{"compound": "Zr3AlN", "space_group": "#63", "system": "Pb substitutional on Zr (PbZr) (14-fold site), 5.56% Pb", "method": "HSE06", "density of states within about 0.4 eV of the Fermi level [states/eV per atom]": 0.435}
{"compound": "Ba2ZrSnO6", "space_group": "#225", "system": "Pb substitutional on Sn (PbSn), 1 in 4", "method": "SOGGA", "substitution energy [eV]": 3.03}
{"compound": "(010)-oriented Cs2TlAs surface", "space_group": "#38", "system": "5.6 Å film", "method": "HSE06", "mean distance to the nearest neighbour [Å]": 3.151, "distance between the film's outermost nuclei [Å]": 4.969, "shortest distance between two atoms [Å]": 2.792}
{"compound": "BaAu6Si8", "space_group": "#148", "method": "PBEsol", "density of states within about 0.4 eV of the Fermi level [states/eV per atom]": 0.350}
{"compound": "Ca2PtAu", "space_group": "#123", "method": "PBEsol", "density of states within about 0.4 eV of the Fermi level [states/eV per atom]": 0.427}
{"compound": "Ca2RuAlO6", "space_group": "Fm-3m", "method": "LDA", "remark": "not the ground state; doubtful", "formation energy [eV per atom]": -2.68}
{"compound": "Mg2LaPt", "space_group": "#63", "system": "Li substitutional on Mg (LiMg), 1 in 12", "method": "PBEsol", "density of states within about 0.4 eV of the Fermi level [states/eV per atom]": 0.579}
{"compound": "TaCu2Al", "space_group": "P4mm", "system": "neutral Al-on-Ta antisite, 32-atom cell, from the pure elements", "method": "r2SCAN", "formation energy [eV]": 0.10}
{"compound": "NbIr", "space_group": "#51", "system": "Cu substitutional on Nb (CuNb) (site 2 of 2), 1 in 12", "method": "r2SCAN+SOC", "remark": "doubtful: it includes the strain energy of another functional's geometry", "substitution energy [eV]": 1.15}
{"compound": "SnO2", "space_group": "#164", "system": "2D sheet, 1 layer", "experiment": "bulk SnO2 (P42/mnm): band gap 3.6 eV (bulk)", "method": "rev-vdW-DF2", "theoretical smallest direct gap [eV]": 3.154}
{"compound": "Ag2In2GeO6", "space_group": "#12", "method": "LDA", "remark": "doubtful: it includes the strain energy of another functional's geometry", "formation energy [eV per atom]": -1.43}
{"compound": "Cd2STe", "space_group": "Pmc21", "system": "(010) surface, 15.0 Å film", "method": "MS1", "ionization energy [eV]": 5.27}
{"compound": "(0001)-oriented SnSb3 surface", "space_group": "#166", "system": "11.0 Å film", "method": "HISS+SOC", "remark": "doubtful: it includes the strain energy of another functional's geometry", "surface energy [J/m²]": 0.24}
{"compound": "(010)-oriented CsHIF7 surface", "space_group": "#2", "system": "15.5 Å film", "method": "HSE06", "surface energy [J/m²]": 0.11}
{"compound": "Cs2Mn3Te4", "space_group": "#72", "system": "Bi substitutional on Te (BiTe), 1 in 16", "method": "HSE06", "remark": "not the ground state", "theoretical gap between filled and empty levels [eV]": 0.871, "net spin moment of the cell [μB]": 59, "largest spin moment on one atom [μB]": 4.520}
{"compound": "MgLi2SiSeS3", "space_group": "#8", "method": "HSE06", "energy of mixing from MgLi2SiS4 and MgLi2SiSe4 in the I-42m structure [meV/atom]": 3.609}
{"compound": "YScRhPt", "space_group": "P4mm", "system": "(110) surface, 4.7 Å film", "method": "r2SCAN+SOC", "surface energy [J/m²]": 1.26}
{"compound": "Co8Al3B", "space_group": "#89", "method": "OFR2", "remark": "doubtful: it includes the strain energy of another functional's geometry", "energy of mixing from Co2B and Co2Al in the I4/mcm structure [meV/atom]": 43.97}
{"compound": "SnHgSe2", "space_group": "#160", "system": "2D sheet, 2 layers", "method": "GLLB-SC", "theoretical band gap [eV]": 0.23}
{"compound": "Mo2WPt6CuNi2", "space_group": "Cmmm", "method": "r2SCAN", "formation energy [eV per atom]": -0.23}
{"compound": "wurtzite-derived Mg2PN3", "system": "Sb substitutional on Mg (SbMg), 25% Sb", "method": "HSE06", "lattice constant a [Å]": 9.756, "lattice constant b [Å]": 5.946, "lattice constant c [Å]": 4.965, "mean distance from the doped site to its 4 nearest neighbours [Å]": 2.513, "change in volume per atom [%]": 11.46}
{"compound": "LaRu2SiAs", "space_group": "I4mm", "system": "neutral Ru vacancy, 25-atom cell", "method": "r2SCAN", "mean outward shift of the defect site's first shell of neighbours [Å]": -0.113, "largest shift of a host atom [Å]": 0.170}
{"compound": "Zr2TiS3Se3", "space_group": "#8", "system": "2D sheet, 1 layer", "method": "r2SCAN+D3(BJ)", "electron affinity [eV]": 5.47}
{"compound": "Mg2CdZnO4", "space_group": "#8", "method": "LDA", "electron effective mass [electron masses]": 0.22}
{"compound": "IrIn6Se2S", "space_group": "P1", "system": "Te substituting for Se (5-fold site), 1 in 6", "method": "r2SCAN", "substitution energy [eV]": 0.42}
{"compound": "PbZrO3", "space_group": "#74", "system": "Cu substitutional on Pb (CuPb), 1 in 8", "method": "r2SCAN+rVV10", "remark": "doubtful: the cell isn't fully relaxed", "substitution energy [eV]": 3.52}
{"compound": "HfZr3TiN5", "space_group": "#107", "method": "r2SCAN", "formation energy [eV per atom]": -1.90}
{"compound": "NbMoN2", "space_group": "P63/mmc", "system": "F substituting for N, 25% F", "method": "LDA", "density of states within about 0.4 eV of the Fermi level [states/eV per atom]": 0.401}
{"compound": "NbZnGa", "space_group": "P4/nmm", "system": "(100) surface, 9.2 Å film", "method": "HISS", "work function [eV]": 4.39}
{"compound": "VPtSe3Te", "space_group": "#6", "system": "2D sheet, 1 layer", "method": "r2SCAN+D3(BJ)", "magnetic moment [μB per atom]": 0.17}
{"compound": "C40 CrSi2", "system": "Re substitutional on Si (ReSi), 1 in 18", "method": "HSE06", "remark": "doubtful: the cell isn't fully relaxed", "substitution energy [eV]": 3.41}
{"compound": "(11-20)-oriented SrLa2P surface", "space_group": "#160", "system": "4.1 Å film", "method": "PBEsol", "work function [eV]": 2.62}